DFT results

DD-RSH-CAM run on o-hafnium dioxide (space group Pca21), Li substituting for Hf finished: r_min(Li–O), charge state q = +1 = 1.92 angstrom, Li off-site displacement, q = +1 = 0.53 angstrom, r_min(Li–O), charge state q = 0 = 1.84 angstrom, Li off-site displacement, q = 0 = 0.57 angstrom, r_min(Li–O), charge state q = -1 = 1.93 angstrom, Li off-site displacement, q = -1 = 0.35 angstrom
DD-RSH-CAM run on cubic La2O3 (space group Ia-3), interstitial Li finished: r_min(Li–O), charge state q = +1 = 1.89 angstrom, r_min(Li–O), charge state q = 0 = 1.87 angstrom
HSE06 run on ZnInGaO4 (space group R3m), interstitial Li finished: r_min(Li–O), charge state q = +1 = 1.98 angstrom
r²SCAN run on quartz-type germanium oxide, Li at an interstitial site (remark: this charge state isn't settled) finished: r_min(Li–O), charge state q = 0 = 1.88 angstrom
r²SCAN run on beta-Ga2O3 (space group C2/m), Li on Ga's site, on the 4i site with 4 O neighbours at a mean 1.85 Å finished: r_min(Li–O), charge state q = -1 = 1.85 angstrom, Li off-site displacement, q = -1 = 0.09 angstrom, r_min(Li–O), charge state q = -2 = 1.86 angstrom, Li off-site displacement, q = -2 = 0.01 angstrom
DD-RSH-CAM run on cubic Y2O3 (space group Ia-3), Li on Y's site, on the 8a site with 6 O neighbours at a mean 2.28 Å (remark: this charge state isn't settled) finished: r_min(Li–O), charge state q = +3 = 1.94 angstrom, Li off-site displacement, q = +3 = 0.84 angstrom, r_min(Li–O), charge state q = +2 = 1.98 angstrom, Li off-site displacement, q = +2 = 0.78 angstrom, r_min(Li–O), charge state q = +1 = 1.93 angstrom, Li off-site displacement, q = +1 = 0.72 angstrom
DD-RSH-CAM run on zirconium oxide (ZrO2) (space group Pca21), Li at an interstitial site finished: r_min(Li–O), charge state q = +1 = 1.78 angstrom, r_min(Li–O), charge state q = 0 = 1.80 angstrom
r²SCAN run on quartz (silicon dioxide) (space group P3221), Li at an interstitial site (remark: this charge state isn't settled) finished: r_min(Li–O), charge state q = 0 = 1.85 angstrom